γ-molybdenum monocarbide (P-6m2), Pb dopant on a Mo site (Pb_Mo), site fraction 1/18 by DFT-r2SCAN => lattice parameter a 2.943 Å, c-axis length 2.832 Å, average nearest-neighbor distance at the 6-coordinate dopant site 2.406 Å, change in average atomic volume 2.323 %
intermetallic ZrIr (Cmcm), (001) slab, 8.6 Å thin film by PET-MAD-S 1.6 (machine-learned potential) => surface energy 2.2 J m⁻²
ScCo₂C (scandium cobalt carbide) (P6₂22), neutral Co vacancy (V_Co), 36-atom host supercell by DFT-PBEsol => DOS within ~0.4 eV of EF 0.775 states/eV per atom
LiScI₄ (lithium scandium iodide) (C2/m), nanosheet, 1L by HSE06+D3 => electron affinity χ 4.1 eV
InGaSb2 (P3m1) by MACE-MPA-0 (machine-learned potential) => atomic volume 33 A^3/atom
Cs₂PdTe₂ (cesium palladium telluride) (Immm), (010) slab, 16.4 Å thin film by r²SCAN+SOC (remark: doubtful: it includes the strain energy of another functional's geometry) => surface energy 0.3 J m⁻²
intermetallic Rh₄Pt₅Zn (P4/mmm), (110) slab, 7.7 Å thin film by PET-OMat-S (machine-learned potential) => surface energy 2.0 J m⁻²
GeTe₂ (germanium ditelluride) (I-42d), In dopant on a Ge site (In_Ge), doped with 10% indium by DFT-HSE06 => calculated widest band gap in the vicinity of the Fermi level 0.297 eV, calculated occupied-unoccupied gap 0.000 eV; vs observed: GeTe2 (phase not stated): optical gap = 0.82 eV (film, annealed at 100 °C, partly crystallised, Tauc plot)